Simulation summary

compound, space group, system, measured, functional, remark, result
calomel (HgCl), -, -, "bulk modulus 19.98 GPa (tetragonal, 298 K, isothermal, Hill average of single-crystal constants, Brillouin scattering elastic constants)", LDA, -, compression modulus 32 GPa
IrRuCl6, -, "2D sheet, uniaxially strained by +2% along a shortest lattice vector, transverse dimensions unchanged", -, GGA-PBE, -, electronic density of states near the Fermi level (within about 0.2 eV) 0.892 states/eV per atom; degree of spin polarisation around EF -95.19 %; maximum atom-resolved spin moment 0.688 Bohr magnetons; energy relative to the unstrained structure 1.067 meV/atom; uniaxial stress (tension positive) 0.623 N/m
CoNi2Cu, P3m1, -, -, GGA-PBEsol, -, theoretical band gap 0.0 eV
AgCu2Al, P-6m2, -, -, GGA-PBEsol, without LO-TO splitting, top zone-centre optical mode 333 cm-1